DFT results

With DFT-PBEsol, we obtain for ordered AgZn0.5Cd0.5In0.5Ga0.5 (Pm, No. 6) ((2+2) SL) (remark: doubtful: the cells may differ in a second way, such as a distortion that only some of them made, so their differences needn't come from the stated change) a formation energy per atom of 0.01 eV per atom.
With BEEF-vdW, we obtain for a sheet of ZnSnO3 (two layers, parallel, O over a deeper O) a vacuum work function of 5.74 eV.